BaSrTe2O6 (space group Pm) was studied in SevenNet-0+D3(BJ) (machine-learned potential) (remark: doubtful: the cell and its end members may not have kept one structure), where its energy of mixing ΔE_mix (reference states: BaTeO3 and SrTeO3, both in space group P21/m) equals 8.031 meV atom⁻¹.